First-principles data

- a-Ga2O3, O atom (bonded to 3 Ga; 3.29 Å from the defect) at an O vacancy holding one H (charge -1; as H on metal; the missing O was bonded to 3 Ga; nearest metals Ga at 1.4 Å, Ga at 1.7 Å, Ga at 2.1 Å, Ga at 3.1 Å and Ga at 3.5 Å): HSE06 on r2SCAN geometries (remark: such values missed their lab check; a learned potential made the glass; metals trap two of the electrons) C_Q(¹⁷O) 5.36 MHz
- amorphous Ga-Zn oxide (Ga:Zn = 5:1), Ga atom (bonded to 5 O; 2.52 Å from the defect) at interstitial H (charge -1; as a hydroxyl; nearest metals Ga at 2.2 Å, Zn at 2.5 Å, Ga at 2.5 Å, Ga at 2.7 Å and Ga at 3.1 Å): DFT-r2SCAN (remark: not checked against measurements; a learned potential made the glass; metals trap two of the electrons; includes a lasting rearrangement of the glass; without the cell's charged background, about 0.2 eV higher per unit of positive charge; with the core hole its sign may differ) initial-state Ga 1s core-level shift (CLS) from the mean Ga binding energy in the defect-free film -0.23 eV, initial-state Ga 1s core-level binding energy shift relative to the same atom in the defect-free structure -0.03 eV
- clean (111) surface of platinum, N atom (in C5H16NSi2; bonded to H and 2 Si, and to Pt of the surface) of reacted SiMe3(NHSiMe3) (split into C5H16NSi2 (on Pt) and CH3 (on Pt)), adsorption density 0.94 nm⁻²: r2SCAN+rVV10 (remark: other products may be lower) interatomic distance between bonded N and H atoms 1.02 Å, smallest bonded N–Si distance 1.81 Å, maximum N–Si bond length 1.83 Å, N(adsorbate)-Pt(surface) bond distance 2.18 Å, height z (z = 0 at the top heavy atom of the adsorbate-free surface) 2.3 Å
- silicon (Si), Ag_Si defect, charge +1, spin 1, about Cs symmetry, nucleus: Si with 3 Si at 2.33 to 2.36 Å and 1 Ag at 2.47 Å, 4.12 Å from the atom with the most spin, mean of 2 alike: DD-PBE0 on HSE06 geometries (remark: the ground state is unsure; the isotropic part lacks core polarization) isotropic HFCC of ²⁹Si -36.4 MHz, silicon-29 dipolar hyperfine coupling constant (A∥ − A_iso)/2 -15.1 MHz
- corundum (aluminum oxide), Ge_Al–N_O, charge +1, spin 1/2, about C1 symmetry, nucleus: Ge with 1 N at 1.85 Å and 5 O at 1.85 to 1.99 Å, part of the defect, 1.85 Å from the atom with the most spin: PBEsol on HSE06 geometries (remark: the isotropic part lacks core polarization) isotropic ⁷³Ge hyperfine constant 17.4 MHz, uniaxial part (A∥ − A_iso)/2 of the Ge-73 hyperfine tensor 0.23 MHz
- the reaction Si2H6* → SiH3SiH2* + H* on Ni-terminated δ-Ni2Si(100) (axes b < a < c) precovered with 2.9 CH2CHCH2 per nm², 1.05 nm² cell: rev-vdW-DF2 (remark: the layer rearranges into a higher form than its reference, and a lower one may exist) silicon-hydrogen distance in the activated complex (bond being broken) 2.14 Å, ν_imag of the transition state (magnitude, slab frozen) 394 cm⁻¹, net Bader charge of the adsorbate at the transition state -0.11 e, zero-point energy contribution to the forward activation barrier -0.04 eV
- β-silicon nitride, B_Si–Si_N, charge +1, spin 1/2, on the N site with 3 Si at a mean 1.73 Å, about C1 symmetry, nucleus: Si with 3 N at 1.71 to 1.72 Å and 1 Si at 2.21 Å, 2.21 Å from the atom with the most spin: r2SCAN on HSE06 geometries local spin population from Voronoi analysis 0.028 electrons
- titanium (Ti) in P6_3/mmc, No. 194, free-standing [2-1-10] nanowire (d = 0.47 nm), 3 atoms per period: DFT-r2SCAN bond deficit of the ideal cut normalised to the bulk bond count (r_cut = 3.45 Å) 56 %, fraction of undercoordinated atoms in the ideal bulk-cut structure 100 %